Calculated properties

Formula  Space group  Method  Surface energy [J/m2]
HgSiSe3(011) surface  Pnma, No. 62  r²SCAN  0.24
KGaSe2(100) surface  I4/mcm, No. 140  r²SCAN+rVV10  0.37
Mg3CdS4(110) surface  P-43m, No. 215  r²SCAN  0.63
Sn5GeO12(100) surface  Pmmm, No. 47  r²SCAN+rVV10  1.49